DFT results

At the BEEF-vdW on rev-vdW-DF2 geometries level, an ordered monolayer of the thiol C4H10S (R-SH → RS* + ½ H2, R = butyl) on bare Cu(100) surface (coverage 4.51 molecules nm⁻², 2 per surface cell) (remark: not checked against measurements) shows a work function Φ of the uncoated substrate of 4.73 eV. At the r2SCAN+rVV10 level, zinc-blende-type GaN alloyed with Gd at a cation fraction of 41.7% (relaxed lattice parameters and positions (zero stress), one Ga28Gd20N48 SQS, no configurational averaging) shows a Q_Bader(Ga), mean of 1.59 e, a Q_Bader(Gd), mean of 1.85 e and a Q_Bader(N), mean of -1.70 e. At the optB88-vdW//r2SCAN+rVV10 level, H2 adsorbed on β-Si3N4(0001) with 6.0 OH and 6.0 NH per nm², carrying the product of O-H* + MoF6 → O-MoF5* + HF (1.50 nm² cell) (remark: not checked against measurements; the slab has a lower form) shows an E_ads of the molecule (negative = bound) of -0.07 eV. At the r2SCAN+rVV10 level, Mo(CO)6 adsorbed on amorphous InGaZnO4 with 6.9 OH per nm² (coverage 0.86 per nm², intact) (remark: one small patch, and a learned potential made the glass; the surface is metastable, as it has a lower form) shows a surface deformation energy of 0.15 eV, a molecular deformation energy on adsorption of 0.02 eV, an interaction energy of the deformed adsorbate and surface of -0.88 eV and an E_ads,nl (nonlocal dispersion part of the adsorption energy) of -0.44 eV. According to transition-state theory on optB88-vdW//r2SCAN+rVV10, HfCl4 adsorbed on a full inhibitor layer of 2,2,6,6-tetramethyl-3,5-heptanedione (enol) (bound by Hthd + OH* → C11H19O2* + H2O; 1.7 per nm²) on non-crystalline HfO2 with 6.7 surface OH groups per square nanometer (A = 1.19 nm², P = 10 Pa) (remark: not checked against measurements; one patch of a glass that a learned potential made; with estimated vibrations) has a common logarithm of the fraction of sites occupied by the intact molecule at equilibrium at 250 °C, disregarding reactions of -7.8. According to PBEsol ΔSCF on r2SCAN+rVV10 geometries, a Si atom (bonded to F and 3 C) of intact adsorbed SiMe3F on Ru(0001)-p(2×2)-O (θ = 1/4, hcp sites) (coverage = 0.99/nm2) (remark: not checked against measurements; the hole is probably overscreened in this small cell) has a core-level Si 2p3/2 binding-energy shift (relative to Si bonded to F and 3 C in gaseous SiMe3F, after adding the adsorbate-free surface's work function) of -0.27 eV. At the scalar-relativistic CCSD(T) level, a single gas-phase pair of neutral Cu and W atoms (CM-frame energies, classical scattering off the repulsive wall of the lowest electronic state found) (remark: not checked against measurements; less sure, as one determinant describes the pair poorly) shows a transport cross section at 100 eV of 4.15 Å² and a transport cross section at 300 eV of 2.71 Å². According to r2SCAN+rVV10, the band of the As-H stretch of AsH2 bonded to Si (the lower in wavenumber of 2 such; one mode per cell) at the reacting site after the step AsH3(g) → AsH2* + H* (at the two atoms of one dimer (bare Si and bare Ge)) on clean Si(001)-(2×1) surface (lateral cell size 2.4 nm²) (remark: the product may have lower forms) has a mean bond distance of the stretching bonds of 1.527 Å and a longitudinal Cartesian force constant between the bonded atoms of 16.1 eV/Å². At the r2SCAN-D4//ωB97X-D3(BJ) level, the gas-phase dissociative ionization e⁻ + AlBr → Al⁺ + Br + 2 e⁻ (remark: not checked against measurements) shows a reaction threshold energy from thermochemistry at 0 K of 10.65 eV. According to harmonic transition-state theory on r2SCAN+rVV10//rev-vdW-DF2, the reaction Mo((CH3)3CN)(N(CH3)2)2* → Mo(N(CH3)2)2* + (CH3)3CN* on Mo(111) (remark: the same calculation in rev-vdW-DF2 missed its lab check on barriers; a lower minimum than the products' lies just after the saddle) has a log10 of the backward rate constant in site⁻¹ s⁻¹ at 300 °C and unit coverages of 5.3. At the DFT-r2SCAN level, Ru_{Zr} in monoclinic ZrO2 in P21/c, monoclinic (N↑ − N↓ equivalent to 0 μB at q = -2 and 1 μB at q = -3) (remark: a lower electronic state was found; one charge is never the lowest (negative U); one vibration describes it poorly; one charge would lose its carrier to a band; such barriers missed their lab check, and real ones can be far lower) shows a classical electron-capture energy barrier from the crossing of the configuration-coordinate curves, initial charge -2 of 1.04 eV. According to harmonic transition-state theory on r2SCAN+rVV10//rev-vdW-DF2, HCO* → CH* + O* on Ir(111) precovered with 7.8 O/nm² (simulation cell of 1.03 nm² in the surface plane) (remark: the same calculation in rev-vdW-DF2 missed its lab check on clean surfaces' barriers) has a log10(k1/s⁻¹), forward step, T = 200 °C of -7.2, a log10(k1/s⁻¹), forward step, T = 300 °C of -3.6, a log10(k1/s⁻¹), forward step, T = 400 °C of -1.1 and a log10 of the backward rate constant in site⁻¹ s⁻¹ at 300 °C and unit coverages of 3.5. At the r2SCAN-D4//PBE0-D3(BJ) level, the gas-phase reaction W(CO)5(CNMe) → W(CO)5 + CNMe (CNMe: methyl isocyanide) (remark: this method missed its lab check) shows a bond-breaking enthalpy at 298 K of 214.8 kJ/mol. At the DFT-PBEsol level, S→Al substitution (S in place of Al) at the Σ3 (111)[1-10] symmetric tilt GB in CsCl-structure NiAl (A = 0.57 nm² per solute) (remark: not checked against measurements) shows a Rice-Wang change in cleavage work per impurity atom (negative when embrittling), impurity left in place on cleavage of -1.65 eV. At the RPBE + defect scattering theory level, Co_{Al} in Rh-Al compound RhAl in Pm-3m, cubic (remark: not checked against measurements; may not be converged with the cell's size; the functionals differ widely) shows a residual resistivity increase per at.% of defects, dilute limit of 9.66 μΩ cm per at.%. At the CCSD(T)//ωB97X-D3(BJ) level, the gas-phase dissociative electron attachment e⁻ + IrMeCl3 → IrMeCl2 + Cl⁻ (remark: not checked against measurements) shows a reaction threshold energy from thermochemistry at 0 K of -1.22 eV.